DFT results

a-In-Ga-Zn-O (In:Ga:Zn = 1:3:2) containing an F_i defect, site where it relaxes to a fluoride ion in the -1 charge state, F coordinated to Zn (2.03 Å) and Ga (2.03 Å), Fermi level at the CBM, relative to ½F2 by DD-PBE0 (remark: a learned potential made the glass; not checked against measurements; one site in one model) => charged-state formation energy (q = -1) -3.95 eV